DFT results

compound	case	functional	remark	result
Zn_Si substitutional defect at the Σ11 (113) symmetric [1-10]-tilt grain boundary in fluorite CoSi2	one solute atom per 0.94 nm²	RPBE	not checked against measurements	E_seg at the most stable segregation site, relative to a substitutional site in bulk CoSi2 (negative if bound) -0.94 eV
fluorinated monoclinic HfO2(-111) surface (18.3 F/nm²)	surface Hf atom (bonded to 4 F and 4 O; 2.2 Å below the adsorbate-free surface's top heavy atom) beside reacted AlMe3 (split into CH3Al (on F) and C2H6 (with no bond to the surface)), coverage 0.76 per nm²	r2SCAN on r2SCAN+rVV10 geometries	the surface is metastable, as it has a lower form; other products may be lower	ground-state partial charge on Hf from Bader analysis 2.74 e
SiO2(101) surface (α-cristobalite) bearing 4.9 OH/nm² as single silanols	reaction O-MoCl4* + NH3 → O-MoCl3(NH2)* + HCl (co-reactant's ligand exchange; following O-H* + MoCl5 → O-MoCl4* + HCl; the grafted Mo is bonded to one O of the surface), 1.63 nm² cell	transition-state theory on HSE06-D3(BJ)//r2SCAN+rVV10 with a ωB97M-V cluster correction	r2SCAN+rVV10 missed its lab check on barriers; the products lie above the transition state	log rate (base 10, s⁻¹ per free site) with the gas at 1 Torr as the initial state, at 400 °C 3.4; log10 k_ads→TS (k in s⁻¹) at 100 °C -2.7; log10 k_ads→TS (k in s⁻¹) at 200 °C 0.8; log10 k_ads→TS (k in s⁻¹) at 300 °C 3.1; log10 k_ads→TS (k in s⁻¹) at 400 °C 4.7
the gas-phase dissociative ionization e⁻ + Ta(NtBu)H3 → TaH3 + NtBu⁺ (rearranged) + 2 e⁻	-	PBE0-D3(BJ)//ωB97X-D3(BJ)	not checked against measurements	thermodynamic threshold energy at 0 K 12.39 eV
ZrO2(-111) (monoclinic, hydroxylated, bridging OH at 4.5 nm⁻²)	C atom (bonded to 3 H and C; one of 2 alike) of intact adsorbed iPrOH, coverage 0.75 per nm²	r2SCAN ΔSCF on r2SCAN+rVV10 geometries	not checked against measurements; a bond of the surface opens	core-level C 1s binding-energy shift (relative to C bonded to 3 H and C in gaseous iPrOH) -0.89 eV; initial-state part of the C 1s shift (relative to C bonded to 3 H and C in gaseous iPrOH) 0.34 eV; final-state (screening) part of the C 1s shift (relative to C bonded to 3 H and C in gaseous iPrOH) -1.23 eV
gaseous Co(NH2)(chd)	name: amido(1,3-cyclohexadiene)cobalt	ωB97M-V without VV10//ωB97X-D3(BJ)	not checked against measurements; a ground state's spin is unsure	mean static electronic polarisability 16.1 Å^3
reaction Ti(CH3NCH2)(N(CH3)2)* → Ti(N(CH3)2)* + CH3NCH2* on Al-terminated γ-TiAl(110)	-	harmonic transition-state theory on r2SCAN+rVV10//rev-vdW-DF2	the same calculation in rev-vdW-DF2 missed its lab check on barriers; the energy of spin polarization is rev-vdW-DF2's; the slab's lower magnetic state isn't used	log10 of the rate constant of the forward reaction in s⁻¹ at 200 °C -7.9; log10 of the rate constant of the forward reaction in s⁻¹ at 300 °C -4.3; log10 of the rate constant of the forward reaction in s⁻¹ at 400 °C -1.7; lg(k_rev/s⁻¹) at 300 °C, site-normalised, unit coverages 6.6
gaseous RuO2F⁺	triplet, cation of: fluorodioxoruthenium	PBE0-D3(BJ)//ωB97X-D3(BJ)	the singlet is spin-contaminated, so the true gap may differ much; a ground state's spin is unsure	electronic energy difference (singlet minus triplet) 0.09 eV
H-transfer step from adsorbed CHNH2 to the Ir(111) surface, CHNH2* → CHNH* + H*	-	RPBE//rev-vdW-DF2	-	transition-state energy relative to the adsorbed reactant 1.20 eV
gaseous RhH(acac)I(CO)	acac: acetylacetonate	ωB97X-D3(BJ)	-	electric dipole moment 5.63 D
isolated system of one neutral indium atom and one neutral xenon atom	lowest electronic state found, spin-unrestricted	scalar-relativistic r2SCAN	-	Nα − Nβ at R = 0.35 Å 1; Nα − Nβ at R = 0.4 Å 1; Nα − Nβ at R = 0.45 Å 1; Nα − Nβ at R = 0.5 Å 1; Nα − Nβ at R = 0.7 Å 5; Nα − Nβ at R = 0.8 Å 3
clean RuAl(110)	N atom (bonded to 3 C and Al) of intact adsorbed AlH3(NMe3), coverage 1.00 per nm²	RPBE ΔSCF on r2SCAN+rVV10 geometries	its lab check passed, but had no case like this; partly dissociated, with a bond stretched by over 18%; the hole is probably overscreened in this small cell	N 1s core-level binding energy relative to EF (calibrated against one experimental peak) 401.08 eV